Calculated properties

When a W-on-C substitution (W_C) in 3C-SiC (1×10²⁰ cm⁻³ defects in the +2 charge state, W displaced from the lattice site on relaxation, without phonon–carrier scattering) is calculated with r2SCAN + T-matrix and Boltzmann transport (remark: this method missed its lab check on dopants that give free carriers; the defect's scattering is probably a little low; may not be converged in the phonon mesh), the relative lowering of the 300 K lattice thermal conductivity is 74 % and the additional thermal resistivity at 300 K is 5.6 m K/kW.